DFT results

Formula; Theory; Remark; Minimum thermal conductivity at room temperature (Cahill-Pohl model) [W/mK]; κ_min (Cahill-Pohl, high-T limit) [W/mK]; Longitudinal elastic wave speed [km/s]; S-wave velocity [km/s]
glassy Hf₀.₇Lu₀.₃O₀.₇₄N₀.₇₄; r2SCAN+rVV10; a learned potential made the glass; 0.85; 0.93; 4.64; 2.39
glassy Al₀.₇Si₀.₃O₀.₉₇N₀.₄₆; r2SCAN+rVV10; a learned potential made the glass; 1.5; 2.0; 8.49; 4.73
glassy MgO–Al₂O₃–SiO₂ (43.1 mol% MgO, 19.8 mol% Al₂O₃, 37.1 mol% SiO₂); r2SCAN+rVV10; a learned potential made the glass; 1.3; 1.6; 7.09; 3.89
glassy Al₀.₅₄Ca₀.₃Si₀.₁₆O₀.₇₅N₀.₄₆; r2SCAN+rVV10; a learned potential made the glass; 1.3; 1.6; 7.49; 4.08